## reaction Ru(cymene)(chd)(g) + 32 O3(g) → Ru(s) + 16 CO2(g) + 11 H2(g) + 32 O2(g), chd: 1,3-cyclohexadiene, cymene: p-cymene
ωB97M-V with measured sublimation enthalpies results
remark: this method missed its lab check
reaction enthalpy at 298 K: -125.81 eV

## the reaction Rh(C2H4)2(acac)(g) + 19/2 O3(g) → Rh(s) + 2 C2H4(g) + 3 CO2(g) + 2 CO(g) + 19/2 O2(g) + 7/2 H2O(g), acac: acetylacetonate
ωB97M-V with measured sublimation enthalpies results
remark: this method missed its lab check
reaction enthalpy at 298 K: -37.36 eV

## the reaction MoOCl3(g) + 3/2 H2(g) → Mo(s) + 1/2 O2(g) + 3 HCl(g)
CCSD(T) with measured sublimation enthalpies results
reaction enthalpy at 298 K: 1.83 eV

## reaction Ir(MeCp)(chd)(g) + 15/2 H2(g) → Ir(s) + C6H6(g) + 6 CH4(g), chd: 1,3-cyclohexadiene
ωB97M(2) with measured sublimation enthalpies results
remark: the same calculation in ωB97M-V missed its lab check
reaction enthalpy at 298 K: -5.52 eV